First-principles data

compound  system  theory  remark  result
decomposition Si(CH3)2* → SiCH3* + CH3* on θ-CuAl2(101) with Al/Cu termination  -  harmonic transition-state theory on rev-vdW-DF2  this method missed its lab check on barriers  log10 k$_{fwd}$ (s⁻¹) at 200 °C 1.5; log10 k$_{fwd}$ (s⁻¹) at 300 °C 3.3; log10 k$_{fwd}$ (s⁻¹) at 400 °C 4.6; log10 of the site-normalized backward rate constant in s⁻¹ at unit coverages, 300 °C 4.0
interstitial Mo in amorphous Al$_{3}$O$_{3}$N  q = +4, midgap Fermi level, mean over the most stable site in each supercell  HSE06 on r²SCAN geometries  not checked against measurements; a learned potential made the glass; the glass settled further in some cells  incorporation energy relative to an isolated Mo atom -1.13 eV